First-principles data

Calculations on 2H delafossite copper aluminum dioxide (+2.4% biaxial strain in the (0001) plane) with DFT (r2SCAN) yield a theoretical band-gap energy of 2.24 eV.

Calculations on ordered ZnS0.5Te0.5 (P3m1, #156) with GW (G0W0 from PBEsol) yield a theoretical band-gap energy of 1.11 eV. As measured, ZnS0.5Te0.5 (alloy) has a band gap of 2.36 eV.

Calculations on titanium (Ti) (Im-3m, #229) with WC yield a theoretical band-gap energy of 0.00 eV. In experiments on Ti (Im-3m), the band gap is 0 eV (β (bcc), metallic, no gap).

Calculations on In5AlP4As2 (Cm) (+2% biaxial strain in the (001) plane) with DFT-PBEsol yield a theoretical band-gap energy of 0.26 eV.